Computed values

formula  symmetry  case  functional  remark  result
theta-Al2O3  C2/m  vacancy of Al next to interstitial H, charge 0, spin 1, on the Al site with 4 O at a mean 1.77 Å, about C1 symmetry, nucleus: O with 3 Al at 1.80 to 1.94 Å, 4.78 Å from the atom with the most spin  r2SCAN on HSE06 geometries  -  quadrupole coupling eQVzz/h of ¹⁷O -5.75 MHz; net spin on the atom (in its Voronoi cell) 0.433 electrons
rutile GeO2  P42/mnm  As on Ge's site next to N on O's site, charge +1, spin 1/2, about Cs symmetry, nucleus: O with 3 Ge at 1.87 to 1.92 Å, 2.68 Å from the atom with the most spin, mean of 2 alike  r2SCAN on HSE06 geometries  -  quadrupole coupling eQVzz/h of ¹⁷O 7.54 MHz; net spin on the atom (in its Voronoi cell) 0.014 electrons
MgO  Fm-3m  Sc on Mg's site next to a vacancy of Mg, charge +1, spin 1, about C2v symmetry, nucleus: O with 6 Mg at 2.06 to 2.13 Å, 2.94 Å from the atom with the most spin, mean of 2 alike  r2SCAN on HSE06 geometries  HSE06, which gave the structure, may spread the hole too far  quadrupole coupling eQVzz/h of ¹⁷O -0.60 MHz; net spin on the atom (in its Voronoi cell) 0.032 electrons
monoclinic HfO2  P2_1/c  Al at the Hf position neighboring Al at the Hf position (Al_Hf–Al_Hf), charge -1, spin 1/2, about C1 symmetry, nucleus: O with 1 Al at 1.85 Å and 2 Hf at 2.17 to 2.20 Å, 2.38 Å from the atom with the most spin  r2SCAN on HSE06 geometries  this charge is never the stable one  quadrupole coupling eQVzz/h of ¹⁷O -2.78 MHz; net spin on the atom (in its Voronoi cell) 0.218 electrons
cubic Y2O3  Ia-3  N at the O position neighboring H in an interstitial position (N_O–H_i), charge -1, spin 1/2, about C1 symmetry, nucleus: O with 4 Y at 2.21 to 2.28 Å, 4.42 Å from the atom with the most spin  r2SCAN on HSE06 geometries  this charge is never the stable one  quadrupole coupling eQVzz/h of ¹⁷O -0.96 MHz; net spin on the atom (in its Voronoi cell) 0.064 electrons
wurtzite ZnO  P63mc  Mo on Zn's site, charge +3, spin 1/2, about Cs symmetry, nucleus: O with 1 Mo at 1.79 Å and 2 Zn at 2.13 to 2.14 Å, 1.79 Å from the atom with the most spin  r2SCAN on HSE06 geometries  -  quadrupole coupling eQVzz/h of ¹⁷O -0.62 MHz; net spin on the atom (in its Voronoi cell) -0.012 electrons
rutile TiO2  P42/mnm  Al on Ti's site next to F on O's site, charge +1, spin 1/2, about C1 symmetry, nucleus: O with 2 Ti at 1.90 to 1.99 Å and 1 Al at 1.92 Å, 2.67 Å from the atom with the most spin  DFT-HSE06  the sign means little, as η is near 1  quadrupole coupling eQVzz/h of ¹⁷O 1.98 MHz; field-gradient asymmetry η 0.98
baddeleyite (ZrO2)  -  Tc at the Zr position (Tc_Zr), charge +2, spin 1/2, about C1 symmetry, nucleus: O with 1 Tc at 1.81 Å and 2 Zr at 2.27 to 2.28 Å, 1.81 Å from the atom with the most spin  r2SCAN on HSE06 geometries  -  quadrupole coupling eQVzz/h of ¹⁷O 5.03 MHz; net spin on the atom (in its Voronoi cell) 0.040 electrons
HfZrO4  Pc  W at the Hf position neighboring the O self-interstitial (W_Hf–O_i), polar orthorhombic phase, Hf and Zr in alternate (001) planes, charge -2, spin 1, about C1 symmetry, nucleus: O with 1 W at 2.08 Å, 2 Zr at 2.13 to 2.30 Å and 1 Hf at 2.24 Å, 2.08 Å from the atom with the most spin  r2SCAN on HSE06 geometries  -  quadrupole coupling eQVzz/h of ¹⁷O -2.76 MHz; net spin on the atom (in its Voronoi cell) 0.064 electrons
HfSiO4  I41/amd  Al on Si's site next to Ti on Hf's site, charge +1, spin 1, about C1 symmetry, nucleus: O with 1 Si at 1.62 Å and 2 Hf at 2.11 to 2.35 Å, 2.71 Å from the atom with the most spin  r2SCAN on HSE06 geometries  -  quadrupole coupling eQVzz/h of ¹⁷O 2.80 MHz; net spin on the atom (in its Voronoi cell) 0.055 electrons
β-Ga2O3  C2/m  In on Ga's site next to Li on Ga's site, charge -1, spin 1/2, on the Ga site with 4 O at a mean 1.84 Å and the Ga site with 6 O at a mean 2.00 Å, about C1 symmetry, nucleus: O with 1 Ga at 1.98 Å, 1 Li at 2.00 Å and 1 In at 2.17 Å, with the most spin  r2SCAN on HSE06 geometries  -  quadrupole coupling eQVzz/h of ¹⁷O -12.3 MHz; net spin on the atom (in its Voronoi cell) 0.795 electrons
rutile SnO2  -  Ta at the Sn position neighboring a Sn monovacancy (Ta_Sn–V_Sn), charge -2, spin 1/2, about C1 symmetry, nucleus: O with 3 Sn at 2.07 to 2.08 Å, 2.63 Å from the atom with the most spin  r2SCAN on HSE06 geometries  -  quadrupole coupling eQVzz/h of ¹⁷O 5.30 MHz; net spin on the atom (in its Voronoi cell) 0.081 electrons
zircon (ZrSiO4)  -  Al at the Si position neighboring an O monovacancy (Al_Si–V_O), charge +2, spin 1/2, about C1 symmetry, nucleus: O with 1 Si at 1.62 Å and 2 Zr at 2.18 to 2.28 Å, 2.45 Å from the atom with the most spin  PBEsol on HSE06 geometries  the sign means little, as η is near 1  quadrupole coupling eQVzz/h of ¹⁷O -2.45 MHz
α-quartz SiO2  -  Al at the Si position neighboring Li in an interstitial position (Al_Si–Li_i), charge -1, spin 1/2, about C1 symmetry, nucleus: O with 2 Si at 1.66 to 1.73 Å and 1 Li at 1.83 Å, 1.73 Å from the atom with the most spin  DD-PBE0 on HSE06 geometries  this charge is never the stable one; the sign means little, as η is near 1  quadrupole coupling eQVzz/h of ¹⁷O 3.08 MHz
hexagonal La2O3  -  Al at the La position neighboring Y at the La position (Al_La–Y_La), charge +1, spin 1/2, about C1 symmetry, nucleus: O with 1 O at 2.47 Å, 1 Y at 2.47 Å and 4 La at 2.58 to 3.17 Å, with the most spin  r2SCAN on HSE06 geometries  a lower, rearranged state exists  quadrupole coupling eQVzz/h of ¹⁷O -12.3 MHz; net spin on the atom (in its Voronoi cell) 0.714 electrons